Simulation summary

Formula  Space group  Case  Method  Remark  Result
MgZn2SSe2  I-4m2  (100) surface, 9.9 Å film  DFT-LDA  -  electron affinity χ 4.12 eV
HP2-SiS₂  -  point defect Co_{Si} (site 3 of 3), 1 in 12  r2SCANh  -  calculated maximum gap around the Fermi energy 1.455 eV; calculated energy separation between the highest filled and lowest empty states 1.455 eV; total spin moment m_s of the cell 3 μB; largest on-site spin moment 2.449 μB
CoFe₄(001) slab  Fmmm  9.9 Å film  MEAM (force field)  -  specific surface energy 2.37 J m-2
BiMnS₂Cl(010) slab  Pnma  7.7 Å film  HSE06 hybrid DFT  not the ground state  average nearest-neighbor distance ⟨d_NN⟩ 2.469 Å; extent of the slab's atomic coordinates along the surface normal 6.338 Å; minimum distance between any two atoms 2.376 Å